Calculated properties

## Ba2BiNbO6 [C2/c], Ge substituting for Bi, 1 in 4
MACE-MPA-0+D3(BJ) (machine-learned potential) results
remark: doubtful
substitutional energy: -0.3 eV

## GeSi5 [Pmm2], B substituting for Si (site 3 of 7), 5% B
r2SCAN results
lattice parameter along the a axis: 3.829 angstrom
lattice parameter b: 11.42 angstrom
lattice parameter c: 5.438 angstrom
mean dopant-site bond length (CN = 4): 2.099 angstrom
change in average atomic volume: -3.524 %

## La₂YIn₃Se₄S₂ [P1̄]
r2SCAN results
ΔEf: -1.6 eV atom⁻¹

## Ba₂Au₃Sn₄As [P4̄m2], neutral As_{Sn} defect (site 3 of 3), 30-atom simulation cell
r2SCAN results
average outward movement of the atoms coordinating the defect site: -0.055 angstrom
maximum displacement of a host atom from its unrelaxed position: 0.155 angstrom

## V3W3N4 [P4mm]
PET-MAD-S 1.6 (machine-learned potential) results
ΔEf: -0.7 eV atom⁻¹

## NH₄At [P4̄3m], (110)-oriented surface, 9.2 Å thick film
r2SCAN results
CBM depth below vacuum: 2.2 eV

## silver tricyanomethanide [Cm], Se_{C} defect (site 3 of 3), substitution level 1/16
r2SCAN+D3(BJ) results
lattice parameter along the a axis: 11.79 angstrom
lattice parameter b: 8.083 angstrom
lattice parameter c: 6.082 angstrom
average distance from the dopant site to its nearest neighbor: 1.675 angstrom
change in average atomic volume: 1.963 %

## Hf₂Ta₂CN₃ [P3̄m1]
r2SCAN results
ΔEf: -1.4 eV atom⁻¹

## HfTa₂Mn₃ [P4/mmm], (110)-oriented surface, 6.5 Å thick film
r2SCAN results
workfunction: 4.6 eV

## TiVCSi [Pmm2], neutral Cᵢ defect, 32-atom simulation cell
r2SCAN results
maximum displacement of a host atom from its unrelaxed position: 0.079 angstrom

## YAlCO [P6₃mc], Si_{C} defect, substitution level 1/8
r2SCAN+D3(BJ)-ATM results
computed width of the largest electronic gap close to EF: 0.954 eV
computed HOMO-LUMO energy gap ΔEHL: 0.954 eV

## TaPd₈ [I4/mmm], (100)-oriented surface, 16.5 Å thick film
r2SCAN results
D(E) averaged from about 0.2 eV below to about 0.2 eV above EF: 0.798 states/eV per atom

## fluorite-type AuGa₂, (111)-oriented surface, 14.0 Å thick film
WC results
D(E) averaged from about 0.2 eV below to about 0.2 eV above EF: 0.380 states/eV per atom

## Cs₃CoCl₅ [I4/mcm], neutral Liᵢ defect, 36-atom simulation cell
HSE06 results
remark: doubtful
computed width of the largest electronic gap close to EF: 1.919 eV

## Zr₂WMoS₈ [Pmm2], neutral Fᵢ defect, supercell size: 24 atoms, reference: pure elements
HSE06+D3(BJ) results
remark: doubtful: it includes the strain energy of another functional's geometry
defect formation enthalpy ΔHf: -1.4 eV

## Na₂TlNbO₄ [I4̄2m], (100)-oriented surface, 14.7 Å thick film
r2SCAN results
VBM depth below vacuum: 6.4 eV

## MgTi4Rh5 [P4/mmm], (110) surface, 4.4 Å film
PBEsol results
D(E) averaged from about 0.2 eV below to about 0.2 eV above EF: 0.745 states/eV per atom

## Fr₂AgGaF₆ [Fm3̄m], Cd_{Ga} defect, substitution level 1/4
PBEsol results
remark: doubtful
net spin magnetic moment per cell: 0.250 μ_B
largest local spin magnetic moment μ_spin: 0.049 μ_B

## ordered PtSe₁.₅Te₀.₅ [Pm], freestanding sheet, 1-layer slab
r2SCAN+D3(BJ) results
remark: doubtful
CBM depth below vacuum: 4.1 eV

## Mg5Ag4Zn [P4/mmm]
r2SCAN results
lattice parameter along the a axis: 3.337 angstrom
lattice parameter c: 16.08 angstrom
calculated density: 5.735 g/cc
mean nearest-neighbour distance: 2.851 angstrom
minimum atomic pair distance r_min: 2.845 angstrom

## Sr₂Ag₂ZrSe₃S₂ [C2/m]
HSE06 results
S–neighbour distance averaged over the 2 closest atoms: 2.637 angstrom
Se–neighbour distance averaged over the 2 closest atoms: 2.627 angstrom

## CaAg₃Ga₃ [P2₁/m], (010)-oriented surface, 8.7 Å thick film
PET-OMAD-S (machine-learned potential) results
surface formation energy: 0.8 J m⁻²

## Y₄In₂O [I4/mmm], neutral v_{O} defect, 35-atom simulation cell
r2SCAN results
D(E) averaged from about 0.4 eV below to about 0.4 eV above EF: 0.470 states/eV per atom

## La₅PbSiO₁₂ [C2]
PBEsol results
calculated density: 6.486 g/cc
mean nearest-neighbour distance: 2.126 angstrom
lattice parameter along the a axis: 12.85 angstrom
lattice parameter b: 6.112 angstrom
lattice parameter c: 7.657 angstrom
∠(a, c) of the conventional cell: 107.2 degrees

## Pb₂Sn₂SeTe₃ [C2/m]
r2SCAN results
computed bandgap energy: 0.4 eV

## Zr₈Ga₄CN₃ [P3̄m1], neutral v_{N} defect (site 1 of 2), 48-atom simulation cell
PBEsol results
D(E) averaged from about 0.4 eV below to about 0.4 eV above EF: 0.422 states/eV per atom

## Sr₂RhAgN [P4/mmm]
MACE-MPA-0 (machine-learned potential) results
atomic volume: 23 Å³/atom

## ordered Pt₃Ge₁.₅Si₀.₅ [Amm2], (010)-oriented surface, 7.0 Å thick film
PBEsol results
surface formation energy: 1.3 J m⁻²

## half-Heusler ZrRuSb, (110)-oriented surface, 6.6 Å thick film
r2SCAN+SOC results
remark: doubtful: it includes the strain energy of another functional's geometry
surface formation energy: 1.5 J m⁻²

## Nb3TeSe [Fmm2]
PET-MAD-S 1.6 (machine-learned potential) results
remark: doubtful: it includes the strain energy of another functional's geometry
alloy formation enthalpy from the I4/mmm parent compounds Nb₃Te₂ and Nb₃Se₂: -0.048 meV per atom

## Zr₃Ti₃Ge₂Si [P31m], neutral v_{Ti} defect, supercell size: 27 atoms, reference: pure elements
r2SCAN+D3(BJ)-ATM results
defect formation enthalpy ΔHf: 3.3 eV

## D019 WIr₃ [P6₃/mmc], In_{Ir} defect, substitution level 1/18
rev-vdW-DF2 results
D(E) averaged from about 0.4 eV below to about 0.4 eV above EF: 0.620 states/eV per atom